DFT results

RPBE//rev-vdW-DF2 run on the reaction H2* → 2 H* on Rh(111) precovered with 1.9 hfac per nm², 1.57 nm² cell, hfac: hexafluoroacetylacetonate (remark: the clean surface's cell may differ in width) finished: transition-state destabilisation relative to the clean surface, both energies referenced to the gas (positive = less stable) = 0.21 eV
r2SCAN+rVV10 run on α-arsenic selenide, Ni_i finished: Ni–Se nearest-neighbour bond length for charge +2 = 2.51 Å, Ni–Se nearest-neighbour bond length for charge +1 = 2.44 Å, Ni–Se nearest-neighbour bond length for charge 0 = 2.31 Å, Ni–As nearest-neighbour bond length for charge -2 = 2.28 Å
r2SCAN on r2SCAN+rVV10 geometries run on pristine Cu(111), Si atom (in SiH2; bonded to 2 H, and to 3 Cu of the surface) of the adsorbed product of the step SiH2Cl* → SiH2* + Cl* (earlier: SiH2Cl2 dissociates at its bond to Cl), surface coverage 1.14 nm⁻² (remark: the product may have lower forms) finished: ground-state QTAIM charge of Si = 1.35 e, Si Bader charge (core-hole state, incl. hole charge) = 0.32 e, gain in QTAIM electron population of the adsorbate due to the core hole (exaggerates the charge transfer) = 1.38
PBE0-D3(BJ) on r2SCAN+rVV10 geometries run on silicon-rich hydrogenated amorphous silicon nitride (SiN:H) with 13% H (modelled as Si52N56H16), reaction Si-H + HCl → Si-Cl + H2 of one molecule with one Si-H bond, at the bond with the lowest transition state found (remark: barely checked against measurements; the glass is a bond-switching model; probably about 0.2 eV too low, to judge by coupled cluster on molecules; the molecule may have easier ways to react) finished: activation energy Ea from the lowest-energy pre-reaction state at the bond = 0.59 eV
r2SCAN run on layered hexagonal (held flat) AlN with Y on 8.33% of the cation sites, clamped to the wurtzite phase's (0001) plane at -1% biaxial strain, one quasi-random Al44Y4N48 cell (remark: the same calculation in HSE06 missed its lab check) finished: computed energy band gap (counting any defect levels) = 3.22 eV
r2SCAN run on amorphous In-Ga oxide (In:Ga = 2:1), In atom (bonded to 6 O; 3.16 Å from the defect) at interstitial H (charge -1; as H on metal; nearest metals In at 1.8 Å, In at 2.3 Å, Ga at 2.5 Å, In at 3.2 Å and Ga at 3.5 Å) (remark: not checked against measurements; a learned potential made the glass; usually not the lowest form at this charge; without the cell's charged background, about 0.2 eV higher per unit of positive charge; with the core hole its sign may differ) finished: initial-state contribution to the In 1s binding energy shift from the average over In atoms in the defect-free film = -0.24 eV, initial-state In 1s core-level shift (CLS) from the same atom's binding energy in the pristine structure = -0.08 eV
r2SCAN run on wurtzite aluminum nitride [P63mc, no. 186], Ge_Al–Sc_Al complex, q = -1 finished: Bader charge on a single N atom at 2.0 Å from the defect centre = -2.22 e, Bader charge on a single N atom at 2.3 Å from the defect centre = -2.21 e, mean Bader charge on 2 N atoms at 2.6 Å from the defect centre = -2.29 e, mean Bader charge on 2 Al atoms at 2.7 Å from the defect centre = 2.41 e, mean Bader charge on 2 Al atoms at 2.9 Å from the defect centre = 2.41 e, mean Bader charge on 2 N atoms at 3.0 Å from the defect centre = -2.19 e
PBEsol on HSE06 geometries run on BN [F-43m], C on B's site next to interstitial H, charge -1, spin 1/2, about Cs symmetry, nucleus: B with 4 N at 1.48 to 1.58 Å, 2.8 Å from the atom with the most spin, mean of 2 alike (remark: this charge is never the stable one) finished: isotropic hyperfine parameter a for ¹¹B = -6.20 MHz, dipolar hyperfine coupling T of ¹¹B (A∥ = a_iso + 2T) = 1.32 MHz, e²qQ/h for ¹¹B = -0.76 MHz, net spin within the atom's Voronoi cell = 0.011 electrons
r2SCAN run on amorphous In-Zn oxide (In:Zn = 1:2), O atom (bonded to 1 In and 3 Zn; 3.31 Å from the defect) at an O vacancy holding one H (charge +1; as H on metal; the missing O was bonded to 2 In and 2 Zn; nearest metals Zn at 1.9 Å, In at 2.3 Å, Zn at 2.6 Å, In at 2.7 Å and Zn at 3.1 Å) (remark: such values missed their lab check; a learned potential made the glass) finished: ¹⁷O quadrupole coupling C_Q (eQV_zz/h) = -2.46 MHz, electric field gradient asymmetry parameter = 0.73
RPBE on r2SCAN geometries run on molybdenum phosphide [P-6m2, no. 187], W_i diffusion (remark: not checked against measurements; a lower path may be missing) finished: in-plane migration barrier, (001) plane = 0.62 eV, upper bound on the barrier to 3D long-range migration, Em = 0.72 eV, formation energy of the highest transition state for W migration, referenced to bulk W = 8.28 eV, interstitial migration energy Em along a path that never takes a substitutional site = 0.37 eV
HSE06 (partly with r2SCAN force constants) + T-matrix and Boltzmann transport run on diamond cubic silicon, Cu_i, 1 × 10²⁰ cm⁻³ neutral defects, each with 1 unpaired spin, at 300 K within the RTA (remark: the same calculation in r2SCAN missed its lab check; leaves out scattering by the defect's spin or reorientation) finished: frequency below which phonons carry 50% of the heat = 2.7 THz, phonon mean free path Λ corresponding to a normalized cumulative thermal conductivity of 50% = 280 nm
r2SCAN run on C-doped Σ11 (113)[1-10] symmetric tilt grain boundary in fcc Au, preferred segregation site, areal solute density 1/0.71 nm⁻² finished: distance between the carbon solute and its closest gold neighbor = 2.07 Å, Bader charge on the C solute atom = -0.43 e, volume of the Voronoi polyhedron around the C solute = 11.9 Å3